When the reaction SiH₃Cl* → SiH₃* + Cl* on Si-terminated NiSi₂(111) precovered with 1.7 PF₃ per nm² (1.15 nm² cell) is calculated with harmonic transition-state theory on rev-vdW-DF2 (remark: this method missed its lab check on clean surfaces' barriers; only an estimate, as no saddle converged), the base-10 logarithm of the forward reaction rate constant in s⁻¹ at 200 °C is 7.0, the base-10 logarithm of the forward reaction rate constant in s⁻¹ at 300 °C is 7.7 and the base-10 logarithm of the forward reaction rate constant in s⁻¹ at 400 °C is 8.3.
When an ordered monolayer of the phosphonic acid C6H2F5O3P (R-PO(OH)2 → RPO3H* + ½ H2, R = pentafluorophenyl) on clean Al(111) is calculated with optB88-vdW on rev-vdW-DF2 geometries (remark: this kind of calculation missed its lab check), the surface density that minimises the energy per adsorbed molecule (2.9, 3.63 and 4.15 compared) is 3.63 molecules/nm².
When fcc Cu Σ11 (332)[11̄0] symmetric tilt grain boundary containing Ni solute (one solute atom per 1.20 nm²) is calculated with r²SCAN (remark: not checked against measurements), the FS segregation energy with the solute in its most stable site on either fracture surface, substitutional site in bulk Cu as zero (negative = bound) is 0.01 eV.
We ran r²SCAN on an O atom (bonded to 4 Zn; 3.13 Å from the defect) at an O vacancy with one H 4.1 Å away (charge -1; as H on metal; the missing O was bonded to 1 In and 3 Zn; the metals nearest to the vacant site are In at 1.4 Å, Zn at 1.8 Å, Zn at 2.1 Å, Zn at 2.7 Å and Zn at 3.3 Å) in amorphous InZnO_x (In/Zn = 1/3) (remark: not checked against measurements; a learned potential made the glass; it may ionize in a larger cell; metals trap two of the electrons, and in HSE06 such forms are almost never as stable as charge +1; without the cell's charged background, about 0.2 eV higher per unit of positive charge; with the core hole its sign may differ) and found that its initial-state O 1s core-level binding energy shift relative to the O average in the defect-free film is -0.46 eV and its initial-state O 1s core-level binding energy shift relative to the same atom in the defect-free structure is 0.01 eV.
When yttrium interstitial in amorphous Si₂N₂O (charge +1, Fermi level at mid-gap, mean over cells' lowest sites) is calculated with PBEsol on r²SCAN geometries (remark: not checked against measurements; a learned potential made the glass; the guest binds to a flaw of the glass in some cells; the glass settled further in some cells), the solution energy relative to bulk Y is -2.57 eV and the solution energy with a gas-phase Y atom as reference is -7.19 eV.
When the splitting of surface-bound CH₃CH₂I into surface-bound CH₂CH₂I and H on the iridium (111) surface already carrying 1.9 cyclopentadienyl ligands per square nanometer (1.61 nm² cell) is calculated with harmonic transition-state theory on r²SCAN+rVV10//rev-vdW-DF2 (remark: the same calculation in rev-vdW-DF2 missed its lab check on clean surfaces' barriers; the layer has a lower arrangement that the search missed; any barrier to entering the layer is left out; further bonds break past the saddle), the log10(reaction probability per collision from the gas) at 300 °C, site blocking by the layer ignored is 0.0.
We ran HSE06 on r²SCAN geometries on a Zn atom (bonded to 4 O; 3.05 Å from the defect) at interstitial H (charge -1; as a hydroxyl; nearest metals Zn at 2.4 Å, Zn at 2.5 Å, Zn at 2.7 Å, Zn at 2.8 Å and In at 2.8 Å) in amorphous InZnO_x (In/Zn = 1/5) (remark: such values missed their lab check; a learned potential made the glass; it may ionize in a larger cell; metals trap two of the electrons, and in HSE06 such forms are almost never as stable as charge +1; includes a lasting rearrangement of the glass) and found that its zinc-67 quadrupolar coupling C_Q is -29.1 MHz.
When a Si dangling bond (backed by three Si) near the interface of SiO2 on Si(001) (model 3) (0.8 Å into the Si from interface 2, total charge 0, reaction: Si• + HCl → Si-Cl + H) is calculated with RPBE (remark: one path at one site in one model; the released atom ends up bonded, not free; may include a change elsewhere in the stack; not checked against measurements), the activation energy of the reverse reaction is 1.02 eV.
When Sn-doped anatase TiO₂ (I41/amd) with 3.12% of the Ti sites substituted (9.1×10²⁰ cm⁻³) (periodic array of neutral dopants, at the undoped r2SCAN lattice, no spin-orbit coupling) is calculated with TASK on r²SCAN geometries (remark: not checked against measurements), the conduction electron group velocity as a fraction of the undoped band's at the filling level for one electron per dopant atom, corrected for folding by the dopant superlattice is 0.98, the spectral weight of the unfolded conduction band at the level corresponding to one electron per dopant is 90 %, the relative Sn weight in conduction-band states at the one-electron-per-dopant filling level is 0.0 % and the contribution of the replaced host atom to the conduction band before doping, at the Fermi level for one electron per dopant is 3.0 %.
When the complex formed by antisite C on the Si sublattice and vanadium incorporated on the Si sublattice in 4H-silicon carbide (4H polytype, charge -1, spin 1, on the quasi-cubic site of Si and the quasi-cubic site of Si, about C1 symmetry, nucleus: Si with 4 C at 1.85 to 1.90 Å, 3.03 Å from the atom with the most spin) is calculated with r²SCAN on HSE06 geometries, the ∫(ρ↑ − ρ↓) dV over the atom's Voronoi cell is 0.009 electrons.
We ran rev-vdW-DF2 on the reaction MoO2(acac)2* → MoO2(acac)* + acac* on Mo(110) precovered with 24.0 B per nm² (1.75 nm² cell, acac: acetylacetonate) (remark: this method missed its lab check on clean surfaces' barriers; the search may have missed a lower arrangement of the layer; the saddle is mainly another motion than the bond's breaking; it binds differently on the clean surface) and found that its ΔETS relative to the clean surface (gas-phase reference for both) is 4.19 eV.
We ran r²SCAN on an extra Sc atom in amorphous hydrogenated SiC (SiC:H) containing 42% H (charge 0, mean over cells' lowest sites) (remark: not checked against measurements; the glass is a bond-switching model; charge or spin leaves the guest in some cells) and found that its solution energy relative to bulk Sc is 0.22 eV and its solution energy with a gas-phase Sc atom as reference is -3.79 eV.
When a Cl atom (bonded to 3 W of the surface) of reacted MoO2Cl2 (split into ClMoO2 (on W) and Cl (on W)) on W(110) with one threefold-site O atom per two top-layer W atoms (2×1 periodicity) (coverage 0.88 per nm²) is calculated with r²SCAN ΔSCF on r²SCAN+rVV10 geometries (remark: not checked against measurements; other products may be lower), the Cl 2p3/2 binding energy shift relative to Cl bonded to Mo in gas-phase MoO₂Cl₂ (work function of the adsorbate-free surface added) is -2.30 eV, the Cl 2p3/2 BE shift, initial-state part (adsorbate-free surface WF added, reference: Cl bonded to Mo in gas-phase MoO₂Cl₂) is 0.48 eV and the Cl 2p3/2 BE shift due to final-state effects, referenced to Cl bound to Mo in MoO₂Cl₂ vapor (WF of the adsorbate-free surface added to the BE) is -2.78 eV.
When Zn₂SnO₄ (P₄₁₂₂) doped with 1.5×10^21 cm^-3 Hf on Zn sites (6.25% substitution) (periodic array of neutral dopants, site beside 6 O, at the undoped r2SCAN lattice, site symmetry 2, no spin-orbit coupling) is calculated with TASK on r²SCAN geometries (remark: not checked against measurements; another form is close in energy, and other methods may prefer it), the band velocity renormalization v/v_undoped at the Fermi surface (corrected for Brillouin-zone folding) is 0.94, the band-unfolding weight on the Fermi surface is 95 %, the hafnium admixture in the band at the Fermi energy is 1.9 % and the percentage contribution of the replaced atom to the undoped band at the Fermi level is 0.7 %.
When Rh(acac)(ads) + H(ads) → Rh(ads) + Hacac(ads) on Rh(100) (Hacac: acetylacetone (enol), acac: acetylacetonate) is calculated with r²SCAN+rVV10//rev-vdW-DF2 (remark: this method puts whole depositions too far uphill), the reaction energy with each species adsorbed separately is 0.17 eV.
When a free-standing 0.47 nm diameter [100] nanowire of ScAl in Pm-3m (3 atoms per repeat, as Al2Sc) is calculated with PBEsol on rescaled r²SCAN geometries (remark: the relaxation wasn't fully converged), the maximum atomic magnetic moment is 0.22 μB, the minimum atomic magnetic moment m_min (negative when opposite to the largest moment) is 0.02 μB and the signed sum of atomic magnetic moments in the 3-atom cell is 0.26 μB.
When an adlayer of Me-amd on Al-terminated Ni2Al3(10-11) (1.21 nm² cell, Me-amd: N,N'-dimethylacetamidinate) is calculated with rev-vdW-DF2 (remark: not checked against measurements), the adlayer formation energy per adsorbate at 0.8 nm⁻², from CH₄(g), NH₃(g) and H₂(g) is 1.85 eV, the adlayer formation energy per adsorbate at 1.7 nm⁻², from CH₄(g), NH₃(g) and H₂(g) is 1.88 eV, the adlayer formation energy per adsorbate at 2.5 nm⁻², from CH₄(g), NH₃(g) and H₂(g) is 1.97 eV, the adlayer formation energy per adsorbate at 3.3 nm⁻², from CH₄(g), NH₃(g) and H₂(g) is 2.23 eV and the adlayer formation energy per adsorbate at 4.1 nm⁻², from CH₄(g), NH₃(g) and H₂(g) is 2.84 eV.
When Tc on Si's site in zinc-blende SiGe in F-43m (an ordered alloy, charge 0, spin 1/2, about D2d symmetry, nucleus: Si with 4 Ge at 2.40 to 2.41 Å, 3.93 Å from the atom with the most spin, mean of 4 alike) is calculated with PBEsol on HSE06 geometries (remark: another electronic state than HSE06's; not a gapped ground state in this method), the ∫(ρ↑ − ρ↓) dV over the atom's Voronoi cell is 0.010 electrons.
We ran harmonic transition-state theory on optB88-vdW//rev-vdW-DF2 on the reaction HCl* + O* → OH* + Cl* on Si-terminated PtSi(011) (axes b < a < c) (remark: the same calculation in rev-vdW-DF2 missed its lab check on barriers; the surface itself rearranges) and found that its log10 of the site-normalized forward rate constant in s⁻¹ at unit coverages, 200 °C is 8.3, its log10 of the site-normalized forward rate constant in s⁻¹ at unit coverages, 300 °C is 8.9, its log10 of the site-normalized forward rate constant in s⁻¹ at unit coverages, 400 °C is 9.3 and its log10 of the reverse rate coefficient in s⁻¹ per surface site at 300 °C, for unit coverages of the reacting species is -9.6.
When Ti on Ge's site at the 90° Shockley partial in Ge in Fd-3m (Burgers vector 1/6⟨112⟩, line along ⟨110⟩, glide plane (111), core structure: glide set, with the single-period reconstruction, one defect per 16.1 Å of line) is calculated with dielectric-dependent r²SCAN hybrid on r²SCAN geometries (remark: the same calculation in r2SCAN missed its lab check in Si; the clean core has a lower form, which was corrected for; an electronic state is unsure), the defect–dislocation interaction energy at EF = Eg/2 above the VBM, attraction counted as positive, charge 0 at the core and -1 in bulk is 1.27 eV.
When the complex formed by Cl incorporated on the S sublattice and Ti incorporated on the Mo sublattice (ClS–TiMo) in 2H-molybdenum disulfide in P6₃/mmc, No. 194 (2H polytype, at the measured lattice, charge -1) is calculated with r²SCAN, the average net Bader charge of 3 sulfur atoms at a distance of 2.5 Å from the defect centre is -0.74 e, the average net Bader charge of 2 molybdenum atoms at a distance of 2.6 Å from the defect centre is 1.21 e, the mean Bader charge on the 2 S atoms in the lower-valued of 2 groups at 3.4 Å from the defect centre is -0.72 e, the average Bader charge of 2 S atoms 3.4 Å from the defect center (higher-valued of 2 types at that distance) is -0.64 e, the average net Bader charge of 2 molybdenum atoms at a distance of 3.4 Å from the defect centre is 1.22 e and the average net Bader charge of 2 molybdenum atoms at a distance of 4.1 Å from the defect centre is 1.22 e.
When interstitial Ta in TiSi in Pnma is calculated with r²SCAN (remark: not checked against measurements; it pushes an atom of Ti off its site), the solution energy of Ta relative to bulk Ta is 5.64 eV.
When an O atom (neighbours Zn at 1.94 Å (which has 4 O), Ga at 2.01 Å (5 O), Zn at 2.12 Å (4 O), In at 2.33 Å (6 O); 3.14 Å from the defect) at an O vacancy (charge +2; the missing O was bonded to 2 Ga and 2 Zn; nearest metals Ga at 1.9 Å, Zn at 2.4 Å, Ga at 2.4 Å, Zn at 2.5 Å and Zn at 3.6 Å) in amorphous mixed oxide of indium, gallium and zinc in the atomic proportions 2:1:3 is calculated with r²SCAN (remark: such values missed their lab check; a learned potential made the glass; includes a lasting rearrangement of the glass), the ¹⁷O quadrupole coupling constant (C_Q) is -3.39 MHz and the asymmetry ηQ of the quadrupole coupling tensor is 0.59.
When Au incorporated on the Li sublattice (AuLi) in ferroelectric lithium niobate in R3c, No. 161 (in the growth that favours it most, with chemical potentials relative to the elements of 0 eV for Au and -3.24 eV for Li) is calculated with r²SCAN with HSE06 band edges (remark: not checked against measurements), the formation energy E_f of the defect with charge +3 for a Fermi level at the top of the valence band is -4.33 eV, the formation energy E_f of the defect with charge +2 for a Fermi level at the top of the valence band is -2.34 eV, the formation energy E_f of the defect with charge +1 for a Fermi level at the top of the valence band is 0.27 eV, the formation energy E_f of the defect with charge 0 for a Fermi level at the top of the valence band is 2.57 eV and the formation energy (EF = Eg/2) is 2.57 eV.
When Cu incorporated on the Sn sublattice (CuSn) in cassiterite (tin dioxide) (net spin 3 μB at charge 0 and 2 μB at charge -1) is calculated with HSE06 (remark: the spin is unsure), the acceptor level (0/−) above Ev is 0.76 eV and the acceptor level (0/−) below Ec is 2.10 eV.
We ran r²SCAN ΔSCF on r²SCAN+rVV10 geometries on a surface O atom (bonded to H and 2 La; accepting an H bond from O, donating an H bond to Cl; level with the adsorbate-free surface's top heavy atom) beside reacted SiHCl3 (split into Cl2HSi (on O) and Cl (on La)) on hydroxylated (0001) surface of hexagonal La₂O₃ with 10.0 OH groups per nm² (coverage 0.83 per nm²) (remark: its lab check passed, but had no case like this; one of several forms of this termination; the surface is metastable, as it has a lower form; the substrate's O line converged slowly; other products may be lower) and found that its O 1s core-level shift excluding final-state screening, relative to the same line of the substrate is 1.07 eV.
When two H sitting in one O vacancy of amorphous In-Ga oxide having In:Ga = 1:1 (mean over sites) is calculated with HISS + transition-state theory with r²SCAN prefactors (remark: a learned potential made the glass; not checked against measurements; leaves out hops that are too fast for the theory, which lowers the mean), the order of magnitude (log10) of the per-second rate of the lowest-barrier H hop among the metals at 100 °C, charge state 0 is -3.7, the order of magnitude (log10) of the per-second rate of the lowest-barrier H hop among the metals at 250 °C, charge state 0 is 1.1 and the order of magnitude (log10) of the per-second rate of the lowest-barrier H hop among the metals at 400 °C, charge state 0 is 3.8.
When a Zr atom (bonded to 6 O at 2.06 to 2.22 Å; 2.2 Å from the defect's centre; 1.4 Å into the orthorhombic Hf0.5Zr0.5O2 from the interface) at an O vacancy (charge 0; at the interface) in a stack of o-Hf₀.₅Zr₀.₅O₂(100) on a-Al₂O₃ is calculated with r²SCAN ΔSCF on HSE06 geometries (remark: atoms' shifts narrowly missed their lab check; one small model of the interface; the alloy is an ordered stand-in), the change in the same atom's Zr 3d binding energy on introducing the defect is -1.09 eV.
We ran HSE06-D3(BJ)//r²SCAN+rVV10 on the reaction Sn-O-H* + Sn(NMe2)4 → Sn-O-Sn(NMe2)3* + HNMe2 (next cycle's ligand exchange; following O-H* + SnCl4 → O-SnCl3* + HCl and then O-SnCl3* + H2O → O-SnCl2(OH)* + HCl and then O-SnCl2(OH)* + H2O → O-SnCl(OH)2* + HCl and then O-SnCl(OH)2* + H2O → O-Sn(OH)3* + HCl; the grafted Sn is bonded to one O and one OH of the surface) on (101)-oriented alpha-cristobalite SiO₂ with a silanol number of 4.9 OH/nm2 (all single silanols) (1.63 nm² cell) (remark: not checked against measurements; the starting surface has a lower form) and found that its pre-reaction adsorption energy (negative = energetically favorable) is -1.83 eV, its E(separated products) − E(separated reactants) is -1.14 eV, its E(separated products) − E(separated reactants) at the best site found is -1.57 eV, its reaction energy ΔEr before product desorption, referenced to the separated reactants is -2.46 eV and its E_des of the gas-phase product is 1.33 eV.
When diffusion of the Si self-interstitial along the coincidence interface of tetragonal WSi2(110) with N-terminated TiN(111) (matched at 4:9 surface cells, rotated by 0.2°, TiN strained by 1.2% and 0.4%) is calculated with PBEsol (remark: the same calculation in r2SCAN missed its lab check; an idealized interface), the E_seg relative to the same defect in bulk WSi₂ (negative = bound) is -6.29 eV.
We ran rev-vdW-DF2 on a bilayer of ZrSSe (S-Zr-Se from the bottom) on ZrSe2 in AbC AcB stacking (sites lettered from the bottom, anions in capitals, strained to a common lattice) (remark: not checked against measurements; sensitive to the choice of valence shells) and found that its distance from the top atomic plane of the lower layer to the bottom atomic plane of the upper layer is 3.027 Å.
We ran dielectric-dependent range-separated hybrid r²SCAN on Si substitutional at the S site of freestanding single-layer 1T-ZrS₂ (remark: a shallow level, mostly set by the cell's size; depends on the cell's size; a charge is only barely stable; such values missed their lab check) and found that its double donor level (2+/+) above Ev is 1.92 eV, its double donor level (2+/+) below Ec is 0.94 eV and its CTL (+2/+1) w.r.t. vacuum is -5.59 eV.